Compound; Space group; Method; Remark; Result
Cu2MgZn; Fm-3m; r²SCAN; -; "ε_1 at 633 nm -11; imaginary permittivity ε″ at 633 nm 3.5"
AgAlSnTe4; I-4; r2SCAN+rVV10; -; energy spacing of the two uppermost valence bands 0.00 eV
C11H9CuN2O6P; P-1; r2SCAN+rVV10; -; average volume per atom 9.7 Å^3/atom
InMgSn3; Ama2; r²SCAN; -; "C44 12.4 GPa; C55 4.6 GPa; C66 12.8 GPa"
CaAu2Ga3; C2/m; r²SCAN; -; "average Bader charge of Ca 1.41 e; average Bader charge of Au -1.14 e; average Bader charge of Ga 0.29 e"
Cu5Si2Sr; Immm; r²SCAN; -; average volume per atom 15.6 Å^3/atom
P3Y4; R-3m; r2SCAN+rVV10; -; "ħω_p (intraband, unscreened) 2.43 eV; lowest bare plasma energy over all polarisations 1.10 eV; energy of the lowest plasmon mode 15.84 eV; α_s (opaque sample) 59 %; T_vis of a 10 nm film 58 %; hyperbolic window width 0.11 eV"
Cl6Fe2Pb; C2/c; r2SCAN+U+rVV10; -; average volume per atom 26.3 Å^3/atom
YPtAl6; P4/mmm; r²SCAN; metallic, and in good metals electrons carry most of the heat; "ratio of bulk modulus to shear modulus 1.86; longitudinal sound velocity v_L 5.87 km/s; transverse elastic wave velocity v_t 3.28 km/s; Debye velocity 3.65 km/s; Debye temperature T_D 409 K; lower limit of lattice thermal conductivity 0.98 W/mK"
BaRhCu; P-6m2; r²SCAN; -; "Rh–Cu nearest-neighbor distance 2.44 Å; Ba–Cu nearest-neighbor distance 3.37 Å"
La3S2Se; P-3m1; r2SCAN+rVV10; -; "5d-projected local density of states at the Fermi level per eV per lanthanum atom 0.82; 4f-projected local density of states at the Fermi level per eV per lanthanum atom 0.21; 4p-projected local density of states at the Fermi level per eV per selenium atom 0.064; 3p-projected local density of states at the Fermi level per eV per sulfur atom 0.063"
Br6InK3Rb2; C2/m; r2SCAN+rVV10 shifted to the HSE06 gap; -; "static refractive index n(0) 1.73; ε_∞ 2.99; optical constant n at 589 nm 1.78; birefringence in the long-wavelength limit 0.007; birefringence Δn at 589 nm 0.007; Abbe's number 22"